Simulation summary

DFT (r2SCAN) gives orthorhombic Sr2MnS3 (Pnma) (temp. 300 K) a 50% quantile of the κL-weighted phonon frequency distribution for a 100 nm grain size of 61 cm-1 and a 90% quantile of the κL-weighted phonon frequency distribution for a 100 nm grain size of 133 cm-1.